First-principles data

- Ga₃InAs₂Sb₂ (space group No. 160): LAK computed energy band gap 0.0 eV
- GaAlBaSe₄ (space group No. 40), uniaxially strained by -3% along [001]: GGA-PBEsol mean atomic volume 28 A^3/atom
- zincblende beryllium monosulfide (space group No. 216), uniaxially strained by +2% along [001]: M06-SX mean atomic volume 14 A^3/atom
- Cu₂SiTe₂S (space group No. 8): r²SCAN+D4 density of states N(E) averaged over approximately EF ± 0.4 eV 0.253 states/eV per atom
- ScYNaKS₄ (space group No. 10): r²SCAN static k value 16
- InPdPtSc (space group No. 44): GAM density of states N(E) averaged over approximately EF ± 0.4 eV 0.550 states/eV per atom
- Rh₃Ir (space group No. 123): r²SCAN mean atomic volume 14 A^3/atom
- HgRb₂F₅ (space group No. 123), in the Cs₂HgF₅ lattice: PET-MAD-S 1.6 (machine-learned potential) minimum optical phonon frequency ω_min at the Γ point (imaginary modes negative) -35.84 1/cm